DFT results

At the rev-vdW-DF2 level, Cd₂HgO₃ (space group Cc) shows a me* of 1.85 m0.
According to optB88-vdW, ordered Cd₀.₂₅Mg₀.₅Hg₀.₂₅S₀.₇₅Se₀.₂₅ (space group Amm2) has a me* of 0.17 m0.
At the DFT-r2SCAN level, ordered Mg₀.₂Hg₀.₄Zn₀.₄Se (space group I4̄m2) shows a me* of 0.09 m0.
According to BEEF-vdW, MoReS₆Ta (space group Cm) has a me* of 1.01 m0.
At the TASK level, Sb₂OS₂ (antimony oxysulfide) (space group Cmc2₁) shows a me* of 0.30 m0.
According to SG4, ordered Rb₂Te₀.₅S₀.₅Se₂ (space group Cm) has a me* of 0.51 m0.
At the DFT-r2SCAN level, AgCuLi₂O₄Sr₂ (space group C2) shows a me* of 1.30 m0.
According to r2SCAN+rVV10, B4P3N (space group Imm2) has a me* of 0.38 m0.
According to HSE06+D3, a sheet of ordered MgBr₀.₅I₁.₅ (space group Pm) (2-layer slab) (remark: doubtful) has a me* of 0.40 m0.
At the DFT-r2SCAN level, HgB2SnO6 (space group R-3) shows a me* of 0.44 m0.
At the HISS level, ordered Cd₀.₇₅Zn₀.₂₅S₀.₇₅Se₀.₂₅ (space group Cm) shows a me* of 0.18 m0.
According to MVS, Ga₂Te₅ (digallium pentatelluride) (space group Cmc2₁) has a me* of 0.35 m0.
According to GFN1-xTB (tight binding), C₅Si₂Sn (space group I4̄) has a me* of 0.96 m0.
At the PBEsol+D3 level, a sheet of BrF₆HgP (space group P1) (1 layer thick) shows a me* of 0.54 m0.
At the vdW-DF3-opt1 level, Zr2I2BrCl (space group P1) (remark: doubtful) shows a me* of 0.76 m0.
At the DFT-PBEsol level, K₂MgS₄Sn (space group I4̄2m) shows a me* of 0.37 m0.